Calculated properties

Ag<sub>2</sub>NaCsSe<sub>2</sub> in P-3m1 was studied in HSE06, where its computed energy band gap equals 1.07 eV.

sodium metaborate (NaBO<sub>2</sub>) in Cmc2<sub>1</sub> (uniaxial strain ∥ [010]: -3%) was studied in PBEsol, where its computed energy band gap equals 4.14 eV.

Hg<sub>3</sub>Sb<sub>2</sub>Br<sub>2</sub> in P-1 was studied in rVV10 (remark: doubtful: the gap is so narrow that the bands may be crossed or inverted), where its computed energy band gap equals 0.06 eV.

Ag2CdI4 in I-42m (+1.2% biaxial strain in the (100) plane) was studied in vdW-DF-cx, where its computed energy band gap equals 1.65 eV.